We ran r2SCAN+SOC on SrCu2AsSb(100) in P4/nmm, No. 129 (6.6 Å slab) (remark: doubtful: it includes the strain energy of another functional's geometry) and found that its surface formation energy is 0.7 J m⁻².
We ran SevenNet-l3i5 (machine-learned potential) on a (100) slab of Ba2Cu4Zn5 intermetallic in C2/m, No. 12 (10.2 Å slab) and found that its surface formation energy is 0.8 J m⁻².
We ran r2SCAN on a (110) slab of ZrPtZn2 intermetallic in F-43m, No. 216 (6.7 Å slab) and found that its surface formation energy is 1.5 J m⁻².
We ran PET-MAD-S 1.6 (machine-learned potential) on a (101) slab of RhPt2 intermetallic in I41/amd, No. 141 (7.6 Å slab) and found that its surface formation energy is 2.3 J m⁻².
When a (010) slab of Ca3Ag2Ge4 (calcium silver germanide) in C2/m, No. 12 (4.4 Å slab) is calculated with BEEF-vdW (remark: doubtful: it includes the strain energy of another functional's geometry), the surface formation energy is 0.8 J m⁻².
When the (110) surface of CaSnO3 in Cmcm (12.0 Å film) is calculated with optB86b-vdW (remark: doubtful: it includes the strain energy of another functional's geometry), the surface formation energy is 1.8 J m⁻².
We ran MACE-MPA-0 (machine-learned potential) on the (11-20) surface of YInSe2 in R3m (8.1 Å film) and found that its surface formation energy is 0.5 J m⁻².
We ran SevenNet-0 (machine-learned potential) on a (110) slab of MnPtCuAl intermetallic in F-43m, No. 216 (4.2 Å slab) and found that its surface formation energy is 1.3 J m⁻².
When a (100) slab of HfTi2N2 (hafnium titanium nitride) in Immm, No. 71 (4.6 Å slab) is calculated with MACE-MPA-0 (machine-learned potential), the surface formation energy is 2.5 J m⁻².
When MgCdSSe(11-20) in P3m1, No. 156 (4.2 Å slab) is calculated with PBEsol, the surface formation energy is 0.4 J m⁻².
We ran r2SCAN on a (110) slab of RuPtZnAl intermetallic in F-43m, No. 216 (12.7 Å slab) and found that its surface formation energy is 2.1 J m⁻².
We ran PBEsol on Cs2CaCl2I2(100) in I4/mmm, No. 139 (8.1 Å slab) and found that its surface formation energy is 0.2 J m⁻².
We ran r2SCAN+SOC on a (110) slab of HfPtCuIn intermetallic in F-43m, No. 216 (9.1 Å slab) and found that its surface formation energy is 1.6 J m⁻².
We ran MACE-MPA-0 (machine-learned potential) on a (010) slab of W4Mo4Cr intermetallic in Fmmm, No. 69 (18.7 Å slab) and found that its surface formation energy is 3.4 J m⁻².
We ran PBEsol on the (10-10) surface of DyAgPb in P63mc (4.1 Å film) and found that its surface formation energy is 1.0 J m⁻².
We ran r2SCAN+rVV10 on a (100) slab of Mn2Ga5 intermetallic in P4/mbm, No. 127 (8.7 Å slab) (remark: doubtful: it includes the strain energy of another functional's geometry) and found that its surface formation energy is 1.3 J m⁻².